| Compound | Symmetry | System | Functional | Remark | Result |
|---|---|---|---|---|---|
| Zn/W co-substituted wurtzite AlN with cation-site fractions of 6.25% Zn and 2.08% W | - | stress-free, one quasi-random Al44Zn3WN48 cell | r2SCAN meta-GGA | the same calculation in r2SCAN+rVV10 missed its lab check | thickness-mode electromechanical coupling coefficient kt² 6.5 % |
| cleavage of the Si–Sn bond by aqueous F⁻ in the SiF3-SnH3 cluster model of SiGeSn | - | 3 further explicit waters, etchant at 1 mol/L, associative path | DLPNO-CCSD(T)/CBS//B3LYP-D4 plus ωB97M-V/SMD solvation | this method missed its lab check | Gibbs energy change from the separated reactants to the first intermediate (adduct) at 25 °C -18.3 kJ/mol; ΔG_TS2 relative to the free reactants (Si-O bond forming, T = 25 °C) 1.2 kJ/mol; G_rel of intermediate 2 (adduct, 25 °C, reference: reactants at infinite separation) -8.2 kJ/mol; Gibbs free energy of TS3 (Si-Sn bond cleavage) relative to the separated reactants at 25 °C -0.8 kJ/mol; ΔG(isolated reactants → IM3) at 25 °C (bond broken and new group on the center in IM3) -20.2 kJ/mol; ΔG(TS4) vs. separated reactants (2 H transfers, 25 °C) -8.7 kJ/mol |
| HN(CH3)2(ads) on Mo(110) | - | - | r2SCAN+rVV10//rev-vdW-DF2 | the same calculation in rev-vdW-DF2 missed its lab check on binding energies | adsorption free energy in the harmonic approximation at 200 °C and 10 Pa -0.16 eV; adsorption free energy in the harmonic approximation at 300 °C and 10 Pa 0.09 eV; adsorption free energy in the harmonic approximation at 400 °C and 10 Pa 0.34 eV |
| a-Ga-Zn-O (cation ratio Ga:Zn = 1:1) | - | O atom (bonded to 2 Ga and 1 Zn; 2.71 Å from the defect) at interstitial H (charge -1; as H on metal; nearest metals Zn at 1.7 Å, Zn at 1.9 Å, Ga at 2.4 Å, Ga at 3.2 Å and Zn at 3.3 Å) | HSE06 on r2SCAN geometries | such values missed their lab check; a learned potential made the glass; usually not the lowest form at this charge | ¹⁷O quadrupolar coupling constant C_Q 5.42 MHz |
| monoclinic HfO2 | P21/c | interstitial C, net spin 1 μB at charge -1 and 0 μB at charge -2, in a metastable form at charge -1 | HISS | one charge is never the lowest (negative U); the host also self-traps holes; such values missed their lab check | free-to-bound emission linewidth at 0 K (hole capture in charge state -2) 0.54 eV |
| hydrogen interstitial near the heterointerface of an amorphous Al2O3 film on amorphous InGaZnO4 | - | 0.4 Å into the amorphous InGaZnO4 from interface 2, bonded to 1 O at charge +1, bonded to 1 In at charge -1, Fermi level at the VBM of amorphous InGaZnO4, against H2 molecules | HSE06 hybrid DFT | one site in one model; not checked against measurements | defect formation energy E_f for q = +1 -3.39 eV |
| one Ti atom on a free-standing h-BN sheet, one layer thick, with a 21.8° grain boundary built from 5-7 dislocation cores with N-N bonds | - | where it lands from above | r2SCAN+rVV10 | - | Bader partial charge of titanium 0.38 e; local magnetic moment on the Ti atom from Hirshfeld partitioning 3.22 Bohr magnetons; net spin moment 4 Bohr magnetons; shortest Ti-N distance 2.46 angstrom; shortest Ti-B distance 2.50 angstrom |
| Pca2_1 Hf0.5Zr0.5O2:(La,Y) with 6.25% La and 6.25% Y on the cation sublattice and 3.12% charge-compensating V_O on the O sublattice | - | stress-free, one quasi-random Hf14Zr14La2Y2O62 cell | DFT-LDA | not checked against measurements | lattice parameter a 5.212 angstrom; b-axis lattice parameter 5.052 angstrom; unit-cell edge c 5.100 angstrom |
| a-Ga-Zn-O (cation ratio Ga:Zn = 5:1) | - | Ga atom (bonded to 4 O; 3.83 Å from the defect) at an O vacancy holding one H (charge +1; as H on metal; the missing O was bonded to 2 Ga and 1 Zn; nearest metals Ga at 1.9 Å, Ga at 2.0 Å, Ga at 3.2 Å, Ga at 3.3 Å and Zn at 3.5 Å) | HSE06 on r2SCAN geometries | such values missed their lab check; a learned potential made the glass | ⁷¹Ga C_Q 20.1 MHz |
| clean Cu(111) surface | - | reaction [C4H9S]* + Hf(NEtMe)4 → NEtMe* + [C4H9S]Hf(NEtMe)3* (Hf(NEtMe)4 = tetrakis(ethylmethylamido)hafnium) at a full inhibitor layer of butanethiol (bound by BuSH → C4H9S* + ½ H2; 6.1 per nm²), 1.48 nm² cell | rev-vdW-DF2//r2SCAN+rVV10 | not checked against measurements; a higher saddle may lie on the way; a surface atom is drawn up, over an unknown barrier; an inhibitor lifts off the surface, over an unknown barrier; from a constrained structure, not a true saddle | ETS − E(separated reactants) 1.69 eV; energy barrier with respect to the adsorbed state 2.22 eV |
| gas-phase reaction [TaBr5]2 → 2 TaBr5 | - | - | r2SCAN-D4//PBE0-D3(BJ) | not checked against measurements | dissociation enthalpy at 298 K 41.7 kJ/mol |
| dissociation of MoOBr4* into MoBr4* and O* on Si-terminated hexagonal MoSi2(10-11) | - | - | optB88-vdW//rev-vdW-DF2 | the same calculation in rev-vdW-DF2 missed its lab check; only an estimate, as no saddle converged; further bonds break past the saddle | energy of the activated complex relative to the reactant in the gas phase -2.98 eV |
| the gas-phase reaction Al(NiPr2)3 → AlH(NiPr2)2 + iPrN=CMe2 | - | - | transition-state theory on PBE0-D3(BJ) | not checked against measurements | log10(k∞/s⁻¹) at 200 °C -2.4; log10(k∞/s⁻¹) at 300 °C 0.2; log10(k∞/s⁻¹) at 400 °C 2.1 |
| clean Rh(111) surface | - | intact adsorbed AlMe3, coverage 1.01 per nm² | r2SCAN on r2SCAN+rVV10 geometries | - | work function with the adsorbate present 4.49 eV |
| one added water molecule (whole or as two hydroxyls) in amorphous In-Ga oxide (In:Ga = 1:1) | - | at a site beside a void where it rests at charge 0 as two hydroxyls, with O bonded to In at 2.15 Å, Ga at 2.19 Å, In at 2.34 Å, and O bonded to In at 2.21 Å, In at 2.29 Å, Fermi level at the conduction band minimum, against water vapour | HSE06 (relaxed in HSE06) | a learned potential made the glass; not checked against measurements, and a related check on crystals missed; without dispersion; one site in one model | E^f (q = 0) -0.87 eV |
| gaseous VO(OiPr) | - | name: isopropoxooxovanadium | ωB97M-V//ωB97X-D3(BJ) | - | cation relaxation energy (E_relaxed − E_neutral geometry) -0.77 eV; change in anion energy upon geometry optimization from the neutral structure -0.15 eV |